Calculated properties

Task: estimate the r2SCAN+U result for orthorhombic CoSbO₄ (Cmmm).
Answer: bulk over shear modulus 1.80, longitudinal sound speed 7.89 km/s, transverse sound speed 4.46 km/s, mean sound speed 4.96 km/s, Debye temperature 682 K and minimum lattice thermal conductivity 2.0 W/(m K)

Task: estimate the r2SCAN meta-GGA result for tetragonal LaRuIrGe₂ (I4̄m2).
Answer: resistivity times mean free path along worst axis 25.8 ×10⁻¹⁶ Ω m²